Simulation summary

crystal, symmetry, theory, calculated fundamental gap including spin–orbit effects [eV], experimental value
monoclinic Nb2W2Mo3, No. 12, DFT-r2SCAN, 0.00, -
tetragonal YScSb2, No. 123, r2SCAN+rVV10, 0.00, -
hexagonal TiPt3, No. 194, DFT-r2SCAN, 0.00, -
monoclinic AgTe, No. 12, DFT-HSE06, 0.00, "AgTe (orthorhombic, Pnma): band gap = 0.73 eV"
monoclinic Ba8PtAg2In, No. 10, DFT-r2SCAN, 0.00, -
monoclinic Cr2VTe6, No. 12, r2SCAN+rVV10, 0.00, -
cubic ordered Hf0.5Zr0.5Zn2, No. 216, DFT-r2SCAN, 0.00, -
monoclinic Y5PuS6, No. 12, DFT-r2SCAN, 0.00, -
hexagonal ZrTaB4, No. 191, DFT-r2SCAN, 0.00, -
tetragonal ordered Hf0.5Zr0.5GeAs, No. 99, DFT-r2SCAN, 0.00, -
Y2ScPt2, P4/mbm, DFT-r2SCAN, 0.00, -
orthorhombic AuSn, No. 63, DFT-r2SCAN, 0.00, "AuSn (B8_1, P63/mmc): band gap = 0 eV (a metal, no gap)"
tetragonal V2CoIr, No. 123, DFT-r2SCAN, 0.00, -
HfTi2N4, Cmcm, DFT-HSE06, 0.00, -
tetragonal Li3Pd2Sb, No. 141, DFT-HSE06, 0.00, -
hexagonal Nb3InBi5, No. 191, r2SCAN+rVV10, 0.00, -